Calculated properties

Hf₂Ba₃O₇ (I4/mmm) was studied in r²SCAN, where its energy released on reacting with solid Si equals 0.71 eV per Si atom and its first-step mass gain due to Si uptake equals 1.9 %.